DFT results

Formula & System & Method & Remark & Result \\
\hline
amorphous SiO$_2$ with 4.1 OH per 100 Å² of surface & reaction O-H* + MoO2Cl2 → O-MoO2Cl* + HCl at a full inhibitor layer of aniline (bound by aniline + OH* → C6H6N* + H2O; 3.4 per nm²), 1.45 nm² cell, gas at 10 Pa & transition-state theory on rev-vdW-DF2//r2SCAN+rVV10 & not checked against measurements; one patch of a glass that a learned potential made; the slab has a lower form; with estimated vibrations & E$_a$(from adsorbed state, 400 °C) in the Arrhenius rate law 1.77 eV; log10 of the forward rate constant from the adsorbed state (s⁻¹) at 400 °C -0.9; lg(k$_{rev}$/s⁻¹), T = 400 °C 3.6; log10 of the reaction probability at 400 °C -14.7 \\
pristine TiN(100) & reaction RuCp2 → C10H9Ru* + H* (by C-H scission, on the surface's metal atoms; RuCp2 = bis(cyclopentadienyl)ruthenium) at a full inhibitor layer of butanethiol (bound by BuSH → C4H9S* + ½ H2; 5.6 per nm²), less one molecule per cell,, 1.78 nm² cell, gas at 10 Pa & transition-state theory on r2SCAN+rVV10 & not checked against measurements; from a constrained structure, not a true saddle; the reference layer relaxed to a lower form; with estimated vibrations & E$_a$(from adsorbed state, 250 °C) in the Arrhenius rate law 3.96 eV; log10(A / s⁻¹) for the reaction from the adsorbed state at 250 °C 12.8; log10 of the forward rate constant from the adsorbed state (s⁻¹) at 250 °C -25.4; log10 of the reaction probability at 250 °C -37.7 \\